Computed values

r2SCAN+rVV10 gives a neutral As atom on C's site in H-covered diamond(110) (1.07 nm² cell) (remark: a carrier lies partly on the slab's underside) a Bader charge of the As atom (in the top atomic layer, without that site's H) of 0.88 e.
r2SCAN+rVV10 predicts that As replacing Ge (As<sub>Ge</sub>) in ordered GeSe<sub>0.25</sub>S<sub>0.75</sub> (space group P-1, #2) (ordered alloy, Wyckoff position 2i with 2 S and 1 Se neighbors at an average distance of 2.47 Å) has a Q<sub>Bader</sub>(As), q = +1 of 0.77 e and a Q<sub>Bader</sub>(As), q = -1 of 0.28 e.